a shorted capacitor of polar (Pca21) HfO2 (001) between C-ended TiC(111) electrodes, 8 cation planes thick, rock-salt TiC strained to fit the film, single domain, polarization counted from cubic fluorite, planes counted from the interface that the polarization points away from by r²SCAN+rVV10 (remark: not checked against measurements; an electrode reconstructed; an interface reacted) -> g(EF) for cation layer 1 0.080 per eV per cation, g(EF) for cation layer 2 0.0048 per eV per cation, g(EF) for cation layer 3 0.00030 per eV per cation, g(EF) for cation layer 4 2.1e-05 per eV per cation, g(EF) for cation layer 5 2.6e-05 per eV per cation, g(EF) for cation layer 6 0.00034 per eV per cation
wurtzite-structured AlN(0001) thin film with ruthenium (0001) top and bottom electrodes shorted together, 8 cation planes thick, hcp Ru strained to fit the film, abrupt single-domain model, with 1/3 N added for each outermost cation at its top interface, polarized toward the top interface, planes counted from the interface that the polarization points away from by r²SCAN+rVV10 (remark: not checked against measurements) -> g(EF) for cation layer 1 0.0060 per eV per cation, g(EF) for cation layer 2 0.00060 per eV per cation, g(EF) for cation layer 3 5.9e-05 per eV per cation, g(EF) for cation layer 4 9.6e-06 per eV per cation, g(EF) for cation layer 5 2.4e-05 per eV per cation, g(EF) for cation layer 6 0.00028 per eV per cation
short-circuited Mo(110)/ZrO2(001)/Mo(110) capacitor with a polar Pca2_1 film, 8 cation planes thick, bcc Mo strained to fit the film, abrupt single-domain model, polarization counted from cubic fluorite, with 1 O added for each outermost cation at its top interface, polarized away from the top interface, planes counted from the interface that the polarization points away from by r²SCAN+rVV10 (remark: not checked against measurements) -> g(EF) for cation layer 1 0.026 per eV per cation, g(EF) for cation layer 2 0.0015 per eV per cation, g(EF) for cation layer 3 0.00011 per eV per cation, g(EF) for cation layer 4 1.1e-05 per eV per cation, g(EF) for cation layer 5 4.5e-05 per eV per cation, g(EF) for cation layer 6 0.00064 per eV per cation
a shorted capacitor of wurtzite AlN (0001) between Pt(111) electrodes, 8 cation planes thick, fcc Pt strained to fit the film, abrupt single-domain model, with 1/3 N added for each outermost cation at its top interface, polarized away from the top interface, planes counted from the interface that the polarization points away from by r²SCAN+rVV10 (remark: not checked against measurements; an electrode reconstructed) -> g(EF) for cation layer 1 0.0048 per eV per cation, g(EF) for cation layer 2 0.00076 per eV per cation, g(EF) for cation layer 3 6.8e-05 per eV per cation, g(EF) for cation layer 4 1.6e-05 per eV per cation, g(EF) for cation layer 5 5.9e-05 per eV per cation, g(EF) for cation layer 6 0.00042 per eV per cation
FE Hf0.5Zr0.5O2(111) (Pca2_1) between (111)-oriented platinum plates with no voltage across them, 6 cation planes thick, ordered alloy, fcc Pt strained to fit the film, abrupt single-domain model, polarization counted from cubic fluorite, polarized from bottom to top, with one O vacancy just under cation plane 3 from the bottom (by its place in the cubic fluorite), on a site that is threefold in the bulk, one per 45 Å², neutral cell, planes counted from the interface that the polarization points away from by r²SCAN+rVV10 (remark: not checked against measurements; an electrode reconstructed; the defect may be spread over several sites) -> g(EF) for cation layer 1 0.046 per eV per cation, g(EF) for cation layer 2 0.0029 per eV per cation, g(EF) for cation layer 3 0.00013 per eV per cation, g(EF) for cation layer 4 0.00013 per eV per cation, g(EF) for cation layer 5 0.0025 per eV per cation, g(EF) for cation layer 6 0.042 per eV per cation